Simulation summary

According to PBE0-1/3, double perovskite Ca2CoWO6 has a theoretical widest gap in the density of states around EF of 4.940 eV, a theoretical gap between the highest occupied and lowest unoccupied levels of 4.940 eV and a largest local spin magnetic moment μ_spin of 2.726 μ_B.
At the HISS level, the (010) surface plane of RbLiCdS2 (C2/m) (t_film = 6.3 Å) shows a valence band maximum below the vacuum level of 5.22 eV.
According to r²SCAN+D3(BJ), TaMoS4 (Pmma) has an atomic volume of 18.7 Å³ per atom.
At the hybrid DFT (HSE06) level, the (010) surface of Cu2HgGeSSe3 (Cm) (4.0 Å film) shows a theoretical Eg^dir of 2.148 eV.
At the hybrid DFT (HSE06) level, the (100) surface plane of ordered InSe0.5S0.5 (P2/m) (t_film = 13.9 Å) (remark: doubtful) shows a workfunction of 5.58 eV.
According to HSE06+D3(BJ), fluorine-site chlorine (Cl_F) (site 4 of 6) in BaBi2F12 (P-1) (1 in every 24 substituted) (remark: doubtful: it includes the strain energy of another functional's geometry) has a substitution energy of 1.57 eV.
According to PET-OMat-S (machine-learned potential), phosphorus-site carbon (C_P) (site 1 of 3) in Ga6Al2N5P3 (Pm) (1 in every 6 substituted) has a substitution energy of 1.70 eV.
According to vdW-DF-C09, the (110) surface of HfSiO4 (I41/amd) (4.6 Å film) has a valence band maximum below the vacuum level of 7.80 eV.
At the N12 level, the (110) surface plane of ScAg2Zn (P4mm) (t_film = 7.0 Å) (remark: doubtful: it includes the strain energy of another functional's geometry) shows a specific surface energy of 1.10 J m-2.
At the DFT (LDA) level, a thin (0001)-oriented layer of Fe2Co2Ge (~12 Å thick, indexed on the ordered crystal's axes, outermost Fe replaced by Ni) shows a net spin moment of 1.11 μB/atom.
At the WC level, the (11-20) surface plane of Sr2NiCu3Si2 (P3m1) (t_film = 6.1 Å) (remark: doubtful: it includes the strain energy of another functional's geometry) shows a specific surface energy of 1.41 J m-2.
According to r²SCAN+D3(BJ)-ATM, nitrogen-site carbon (C_N) (next to 1 Mg and 3 Sc) in MgSc6SnN8 (P-42m) (1 in every 16 substituted) (remark: doubtful: it includes the strain energy of another functional's geometry) has a substitution energy of 4.51 eV.
According to DFT (r2SCAN), Pd2PtAu7Ag (Cm) has a formation energy from the elements of -0.07 eV atom⁻¹.
At the hybrid DFT (HSE06) level, the (100) surface plane of U2Ir2In (P4/mbm) (t_film = 7.6 Å) shows a net spin moment of 0.95 μB/atom.
According to r²SCAN+D3(BJ), the (10-10) surface plane of SrCaGe (P-62m) (t_film = 6.9 Å) (remark: doubtful) has a workfunction of 2.48 eV.
At the hybrid DFT (HSE06) level, the (010) surface of Hf3Pt2PdZnIn2 (Amm2) (12.9 Å film) shows a workfunction of 4.28 eV.
At the hybrid DFT (HSE06) level, the (100) surface plane of BaSr2O3 (Immm) (t_film = 9.2 Å) shows a valence band maximum below the vacuum level of 3.59 eV.
According to HSEsol, the (100) surface plane of RbO2F2 (C2/m) (t_film = 13.3 Å) has a workfunction of 6.78 eV.
At the DFT-PBEsol level, a neutral copper-on-arsenic antisite (Cu_As) in ordered Sr0.5Ca0.5CuAs (P-3m1) (24-atom host supercell) shows a density of states within about 0.4 eV of the Fermi energy of 0.265 states/eV per atom.
According to DFT-PBEsol, a neutral Te vacancy (site 1 of 4) in Hg6ZnSe3Te4 (Cm) (42-atom cell) has a mean outward relaxation of the nearest neighbours around the defect of -0.521 angstrom and a greatest distance moved by any host atom of 0.812 angstrom.
According to DFT-PBEsol, Nb4Mo3Rh (Pmmm) has a density of states within about 0.4 eV of the Fermi energy of 0.677 states/eV per atom.
According to HSE06+D3(BJ), a nanosheet of TaSn3S4Se4 (Pm) (1 ML) (remark: doubtful: it includes the strain energy of another functional's geometry) has a formation energy from the elements of -0.49 eV atom⁻¹.
At the PET-OMAD-S (machine-learned potential) level, SrAuCuSi2 (I-4m2) (remark: without LO-TO splitting) shows a top zone-centre optical mode of 371 cm-1.
At the DFT (r2SCAN) level, the (11-20) surface plane of AgCu (R-3m) (t_film = 8.3 Å) shows a theoretical bandgap energy of 0.00 eV.
According to r²SCAN+D3(BJ), ordered CaRhSn0.5Si0.5N (P21/m) has a density of states within about 0.4 eV of the Fermi energy of 0.226 states/eV per atom.
At the DFT (r2SCAN) level, Ga substituting for N in SiN2 (Pa-3) (1 in 32) shows a total spin moment per cell of 2 μ_B.
According to hybrid DFT (HSE06), the (110) surface plane of Fe4NiAl5 (P4/mmm) (t_film = 6.1 Å) (remark: doubtful: it includes the strain energy of another functional's geometry) has a specific surface energy of 1.17 J m-2.
At the TM level, the (100) surface plane of YRh2B2C (I4/mmm) (t_film = 9.4 Å) shows a workfunction of 4.27 eV.
According to DFT-PBEsol, titanium-site yttrium (Y_Ti) (15-fold site) in Ti5Sn3 (P63/mcm) (1 in every 20 substituted) has a substitution energy of -0.44 eV.
According to hybrid DFT (HSE06), the (11-20) surface of BaRhCu2 (R-3m) (8.5 Å film) has a workfunction of 3.04 eV.
At the HISS level, the (100) surface plane of KEuPdO3 (C2/m) (t_film = 6.3 Å) shows an E_vac − E_CBM of 1.60 eV.
At the TASK level, the (110) surface of LiMgN (F-43m) (5.3 Å film) shows a valence band maximum below the vacuum level of 3.75 eV.